Calculated properties

LAK on r2SCAN geometries gives an O atom (bonded to 3 Ga; 2.38 Å from the defect) at interstitial H (charge -1; as H on metal; nearest metals Ga at 1.7 Å, Ga at 1.9 Å, Ga at 2.7 Å, Ga at 3.3 Å and Ga at 3.4 Å) in amorphous oxide of Ga and Zn in the atomic ratio 5:1 (remark: such values missed their lab check; a learned potential made the glass; usually not the lowest form at this charge) a quadrupole coupling C_Q of ¹⁷O of 5.27 MHz.
r²SCAN gives one impact of a neutral 25 eV F atom on clean Cu(111) surface (0° incidence along the surface normal, b = 0.71 Å and b = 1.90 Å for two top-layer Cu atoms, Ts = 0 K, when the projectile feels the largest force) (remark: not checked against measurements; one trajectory, not a mean) a potential energy (relative to the slab at rest and the projectile far away) of 11.19 eV.
PBEsol on HSE06 geometries predicts that the calcium–lithium complex (Ca_Ga–Li_Ga) in beta-gallia (charge -2, spin 1/2, on the Ga site with 4 O at a mean 1.84 Å and the Ga site with 6 O at a mean 2.00 Å, about C1 symmetry, nucleus: Ga with 6 O at 1.84 to 2.12 Å, 4.14 Å from the atom with the most spin) (remark: the isotropic part lacks core polarization) has an isotropic ⁶⁹Ga hyperfine coupling a of -16.3 MHz and an axial ⁶⁹Ga hyperfine coupling b (A∥ = a + 2b) of 1.23 MHz.
HSE06 gives the vacancy–hydrogen complex (Vac_Cd–H_i) in zinc-blende cadmium telluride (F-43m, #216) (energetically preferred configuration in each charge state) (remark: not checked against measurements) a transition level above valence band (+1/-1) of 0.30 eV, a pressure coefficient of the transition level's height above the valence band (+1/-1) of -89 meV/GPa and a pressure coefficient of the transition level's depth below the conduction band (+1/-1) of 175 meV/GPa.
r²SCAN predicts that the cadmium–hydrogen complex (Cd_In–H_i) in zinc-blende indium(III) phosphide (F-43m, #216) (charge 0, atom: Cd with 1 H at 2.14 Å and 3 P at 2.48 Å, part of the defect) has a Bader charge of Cd (ground state) of 0.57 e.
rev-vdW-DF2 predicts that the reaction SiCl* → Cl* + Si* on Si-terminated NiSi2(111) precovered with 15.6 Si per nm² (1.15 nm² cell) (remark: this method missed its lab check on clean surfaces' barriers; the surface itself rearranges; the barrier may be too high, as the path starts above the reactants' lowest state) has an activation barrier from the adsorbed reactant of 0.88 eV and a reverse activation barrier from the separately adsorbed products of 0.74 eV.
harmonic transition-state theory on optB88-vdW//rev-vdW-DF2 predicts that bond scission SiH3CH3* → SiH2CH3* + H* on Ru/Si-terminated CsCl-structure RuSi(110) bearing 2.1 coadsorbed trimethylenemethane per nm² (0.97 nm² cell, tmm: trimethylenemethane) (remark: the same calculation in rev-vdW-DF2 missed its lab check on clean surfaces' barriers) has a log10 of the backward rate constant in s⁻¹ (300 °C, per site at unit coverages) of 8.2 and a log10 of the reaction probability per collision from the gas (300 °C, if the layer doesn't block it) of 0.0.
r²SCAN gives the gallium–silicon complex (Ga_Al–Si_Al) in alpha-aluminium oxide (R-3c, #167) (charge +1, atom: Ga with 6 O at 1.88 to 2.18 Å, part of the defect) a Bader charge of Ga (ground state) of 1.98 e.
r2SCAN-D4//rev-vdW-DF2 predicts that solid Pt(cod)(C4F9)2 (C4F9 has SMILES F[C-](F)C(F)(F)C(F)(F)C(F)(F)F) (crystal of discrete molecules packed in P-1, 4 f.u. in the primitive cell) (remark: the same calculation in rev-vdW-DF2 missed its lab check on differences between like compounds) has a static sublimation energy (no vibrations) of 125.1 kJ/mol, a sublimation enthalpy at 298 K (estimated as the static energy minus 2RT) of 120.1 kJ/mol and a D4 dispersion part of the static sublimation energy of 71.8 kJ/mol.
r²SCAN predicts that an O vacancy with added H near the interface of orthorhombic Hf0.5Zr0.5O2(100) on amorphous SiO2 (5.9 Å into the orthorhombic Hf0.5Zr0.5O2 from interface 1) (remark: one site in one model; not checked against measurements) has a binding energy (positive if bound) relative to a free H atom (charge +1 before and after) of 3.75 eV, a binding energy (positive if bound) relative to a free H atom (charge 0 before and after) of 3.03 eV, a binding energy (positive if bound) relative to a free H atom (charge -1 before and after) of 3.19 eV, a binding energy (positive if bound) relative to a free H atom (Fermi level at mid-gap of orthorhombic Hf0.5Zr0.5O2) of 3.16 eV and a binding energy (positive if bound) relative to a free H atom (Fermi level at the CBM of orthorhombic Hf0.5Zr0.5O2) of 3.07 eV.
HSE06 predicts that the aluminum–lanthanum complex (Al_Zr–La_Zr) in monoclinic zirconium oxide (charge -1, spin 1/2, about C1 symmetry, nucleus: Zr with 7 O at 2.08 to 2.22 Å, 3.1 Å from the atom with the most spin) (remark: this charge is never the stable one; the isotropic part is numerically unsure by about 3 MHz; the isotropic part lacks core polarization) has an isotropic ⁹¹Zr hyperfine coupling a of 5.66 MHz.
HSE06 predicts that indium-site lithium in bixbyite indium sesquioxide (Ia-3, #206) (C2-symmetric In site, q = +1, 1 unpaired electron(s)) (remark: rough, as an atom is too loosely held to be harmonic) has an on-site force constant of Li (softest direction) of 1.6 eV/Å², an on-site force constant of Li (intermediate direction) of 3.6 eV/Å² and an on-site force constant of Li (stiffest direction) of 4.7 eV/Å².